Computed values

- surface reaction H$_{2}$O_ads → OH_ads + H_ads on Ru(0001) with 2.9 × 10¹⁴ cm⁻² of preadsorbed CH$_{2}$CHCH$_{2}$, 1.02 nm² cell: r2SCAN+rVV10//rev-vdW-DF2 (remark: the same calculation in rev-vdW-DF2 missed its lab check on clean surfaces' barriers; it binds differently on the clean surface) ΔE$_{TS}$ relative to the clean surface (gas-phase reference for both) -0.08 eV
- reaction Si3H8* → SiH3SiH2* + SiH3* on Si-terminated MnP-type RhSi(011) (axes b < a < c) precovered with 10.1 F per nm², 1.58 nm² cell: rev-vdW-DF2 (remark: this method missed its lab check on clean surfaces' barriers; the layer has a lower arrangement that the search missed; the surface itself rearranges; counts from the reactant's rearranged layer; the top may be too high, as its layer is in a higher form than the reactant's; may include a further rebuilding of the surface; only an estimate, as no saddle converged; it binds differently on the clean surface; the clean surface's value is doubtful) ΔE$_{TS}$ relative to the clean surface (gas-phase reference for both) 0.72 eV
- surface step Co(CH$_{2}$CHCH$_{2}$)(CO)$_{3}$* + H* → Co(CO)$_{3}$* + CH$_{3}$CHCH$_{2}$* on the Co/Si-terminated CoSi(100) surface at a preadsorbed H coverage of 15.4 nm⁻², 1.56 nm² cell: r2SCAN+rVV10//rev-vdW-DF2 (remark: the same calculation in rev-vdW-DF2 missed its lab check on clean surfaces' barriers; the clean surface's value is doubtful; the barrier may be too low, as DFT didn't follow the whole path; only an estimate, as no saddle converged; the slab's lower magnetic state isn't used; the clean surface's cell may differ in width; further bonds break past the saddle; it binds differently on the clean surface) ΔE$_{TS}$ relative to the clean surface (gas-phase reference for both) 1.71 eV
- reaction Al(CH3CH(CH2)CH3)3* → Al(CH3CH(CH2)CH3)2* + CH3CH(CH2)CH3* on Al-terminated RuAl(100) precovered with 1.9 Me-amd per nm², 1.61 nm² cell, Me-amd: N,N'-dimethylacetamidinate: RPBE//rev-vdW-DF2 (remark: the barrier may be far too high, as the path may not begin at the reactant's lowest pose; the saddle has no imaginary mode on a rigid slab; the clean surface was searched harder than the layer) ΔE$_{TS}$ relative to the clean surface (gas-phase reference for both) 1.59 eV
- reaction H2* → 2 H* on Al-terminated γ-TiAl(110) precovered with 7.3 I per nm², 1.37 nm² cell: RPBE//rev-vdW-DF2 (remark: the surface itself rearranges; counts from the reactant's rearranged layer; the search may have missed a lower arrangement of the layer; may include a further rebuilding of the surface; the saddle is mainly another motion than the bond's breaking; it binds differently on the clean surface) ΔE$_{TS}$ relative to the clean surface (gas-phase reference for both) 0.01 eV
- the reaction Rh(CH2CHCHCH2)(Cp)* + H* → Rh(CH2CHCHCH2)* + CpH* on Rh(111) precovered with 12.7 H per nm², 1.57 nm² cell: r2SCAN+rVV10//rev-vdW-DF2 (remark: the same calculation in rev-vdW-DF2 missed its lab check on clean surfaces' barriers; the clean surface's value is doubtful; the barrier may be too low, as DFT didn't follow the whole path; the slab's lower magnetic state isn't used; the clean surface's cell may differ in width) ΔE$_{TS}$ relative to the clean surface (gas-phase reference for both) 0.14 eV
- the reaction SiHI2* → SiI2* + H* on Si-terminated Mo3Si(110) precovered with 5.9 O per nm², 1.35 nm² cell: optB88-vdW//rev-vdW-DF2 (remark: the same calculation in rev-vdW-DF2 missed its lab check on clean surfaces' barriers) ΔE$_{TS}$ relative to the clean surface (gas-phase reference for both) 0.65 eV
- SiH$_{3}$N(CH$_{3}$)$_{2}$(ads) → SiH$_{2}$N(CH$_{3}$)$_{2}$(ads) + H(ads) on Si-terminated CoSi$_{2}$(111), N(CH$_{3}$)$_{2}$-precovered at 3.6 nm⁻², 1.12 nm² cell: optB88-vdW//rev-vdW-DF2 (remark: the same calculation in rev-vdW-DF2 missed its lab check on clean surfaces' barriers; it binds differently on the clean surface; the clean surface's value is doubtful) ΔE$_{TS}$ relative to the clean surface (gas-phase reference for both) 0.73 eV
- reaction NiCp(NO)* → Ni(NO)* + (Cp)* on Ni/Si-terminated NiSi(111) precovered with 7.8 Ni per nm², 1.16 nm² cell: r2SCAN+rVV10//rev-vdW-DF2 (remark: the same calculation in rev-vdW-DF2 missed its lab check on clean surfaces' barriers; it binds differently on the clean surface) ΔE$_{TS}$ relative to the clean surface (gas-phase reference for both) -1.22 eV
- *CH$_{3}$CH$_{2}$I → *CH$_{2}$CH$_{2}$I + *H on Mo(110) predosed with chlorine to 8.9 atoms nm⁻², 1.12 nm² cell: r2SCAN+rVV10//rev-vdW-DF2 (remark: the same calculation in rev-vdW-DF2 missed its lab check on clean surfaces' barriers; the barrier may be too high, as the path starts above the reactants' lowest state; the layer rearranges into a higher form than its reference, and a lower one may exist; the clean surface's value is doubtful; it binds differently on the clean surface) ΔE$_{TS}$ relative to the clean surface (gas-phase reference for both) 2.80 eV
- WOCl$_{4}$* dissociation into WOCl$_{3}$* and Cl* on the Si-terminated (112) surface of tetragonal WSi$_{2}$ with 5.6 preadsorbed I atoms per nm², 1.24 nm² cell: rev-vdW-DF2 (remark: this method missed its lab check on clean surfaces' barriers; the layer has a lower arrangement that the search missed; the barrier may be too high, as the path starts above the reactants' lowest state; the saddle has no imaginary mode on a rigid slab; the surface itself rearranges; the layer rearranges into a higher form than its reference, and a lower one may exist; may include a further rebuilding of the surface; it binds differently on the clean surface; the clean surface's value is doubtful) ΔE$_{TS}$ relative to the clean surface (gas-phase reference for both) 2.06 eV
- dissociation of adsorbed N(CH$_{3}$)$_{2}$ into adsorbed CH$_{3}$NCH$_{2}$ and H on the C-covered, Si-terminated NbSi$_{2}$(10$\bar{1}$2) surface (5.9 C nm⁻²), 1.53 nm² cell: rev-vdW-DF2 (remark: this method missed its lab check on clean surfaces' barriers; the layer has a lower arrangement that the search missed; the surface itself rearranges; counts from the reactant's rearranged layer; the top may be too high, as its layer is in a higher form than the reactant's; the search may have missed a lower arrangement of the layer; the layer is metastable; a lower path, on which other bonds change too, may exist; the barrier may be too low, as DFT didn't follow the whole path) ΔE$_{TS}$ relative to the clean surface (gas-phase reference for both) 0.70 eV
- dissociation of adsorbed H$_{2}$O$_{2}$ into 2 adsorbed OH on Ir(111) with 7.8 preadsorbed CO per nm², 1.03 nm² cell: rev-vdW-DF2 (remark: this method missed its lab check on clean surfaces' barriers; the layer rearranges into a higher form than its reference, and a lower one may exist; it binds differently on the clean surface) ΔE$_{TS}$ relative to the clean surface (gas-phase reference for both) 0.27 eV
- dissociation of one CH$_{3}$CH(CH$_{2}$)CH$_{3}$ ligand from adsorbed Al(CH$_{3}$CH(CH$_{2}$)CH$_{3}$)3, giving Al(CH$_{3}$CH(CH$_{2}$)CH$_{3}$)2* and CH$_{3}$CH(CH$_{2}$)CH$_{3}$*, on Al/Ni-terminated NiAl(110) at a Cl precoverage of 6.1 nm⁻², 1.64 nm² cell: RPBE//rev-vdW-DF2 (remark: the saddle has no imaginary mode on a rigid slab; the layer rearranges into a higher form than its reference, and a lower one may exist; the search may have missed a lower arrangement of the layer; the saddle is mainly another motion than the bond's breaking; it binds differently on the clean surface) ΔE$_{TS}$ relative to the clean surface (gas-phase reference for both) 0.90 eV
- the reaction HCl* → Cl* + H* on Al/Rh-terminated RhAl(110) precovered with 7.9 P per nm², 1.01 nm² cell: rev-vdW-DF2 (remark: this method missed its lab check on clean surfaces' barriers; the layer has a lower arrangement that the search missed; the surface itself rearranges; the search may have missed a lower arrangement of the layer; the clean surface's value is doubtful) ΔE$_{TS}$ relative to the clean surface (gas-phase reference for both) -0.18 eV
- reaction Si$_{3}$H$_{8}$* → SiH$_{3}$SiH$_{2}$* + SiH$_{3}$* on Si-terminated C54-TiSi$_{2}$(111) precovered with 15.4 F per nm², 1.36 nm² cell: RPBE//rev-vdW-DF2 (remark: the layer has a lower arrangement that the search missed; the surface itself rearranges; counts from the reactant's rearranged layer; the top may be too high, as its layer is in a higher form than the reactant's; may include a further rebuilding of the surface; only an estimate, as no saddle converged; it binds differently on the clean surface) ΔE$_{TS}$ relative to the clean surface (gas-phase reference for both) 3.32 eV